Computed values

formula & symmetry & system & functional & surface energy per unit area [J/m2] \\
\hline
Hg$_{4}$CdSeTe$_{4}$ (11$\bar{2}$0) & R3m & 4.6 Å thick film & PET-OMAD-S (machine-learned potential) & 0.15 \\